{"formula": "MgBeSi₂C₃", "sg": "No. 194", "xc": "HSE06", "calculated least direct gap [eV]": 3.77}
{"formula": "LiCuP₂N₄", "sg": "No. 7", "xc": "r2SCAN", "bulk modulus [GPa]": 178}
{"formula": "Rb₄PbSnGe₂", "sg": "No. 82", "xc": "r2SCAN+rVV10", "density [g/cm³]": 4.49, "cohesive energy [eV/atom]": 2.57}
{"formula": "Al3NbN4", "sg": "P63/mmc", "xc": "DD-r2SCANH with spin-orbit coupling", "calculated band gap [eV]": 2.6}
{"formula": "lanthanum(III) tungstate(023) surface", "sg": "No. 15", "xc": "r2SCAN", "surface energy [J/m²]": 0.6}
{"formula": "Tm₃TaPt₁₂(114) surface", "sg": "No. 123", "xc": "the study of adsorption in HSE06+D4 (starting from r2SCAN's structures)", "adsorption energy of H by HSE06+D4 [eV]": -1.15, "adsorption energy of S by HSE06+D4 [eV]": -2.61, "adsorption energy of H less that of S by HSE06+D4 [eV]": 1.46}
{"formula": "AlAsSe₃", "sg": "No. 12", "xc": "r2SCAN+D4", "volume [Å³ per atom]": 29}
{"formula": "Mg₉Sb₂AsN₃", "sg": "No. 123", "xc": "HSE06", "calculated least direct gap [eV]": 1.75}
{"formula": "aluminum fluoride oxide", "sg": "No. 62", "xc": "r2SCAN+rVV10", "density [g/cm³]": 3.44, "energy above competing phases [meV/atom]": 85, "cohesive energy [eV/atom]": 6.01}
{"formula": "Nb₃Ir₂SnO(210) surface", "sg": "No. 227", "xc": "r2SCAN", "surface energy [J/m²]": 1.9}
{"formula": "TaW₃N₆(112̄2) surface", "sg": "No. 193", "xc": "r2SCAN", "work function [eV]": 4.9}
{"formula": "Al4As3P", "sg": "I-42m", "xc": "HSE06 with spin-orbit coupling where it matters, averaged at 300 K, over all directions", "mean hole mass in HSE06 [mₑ]": 0.60}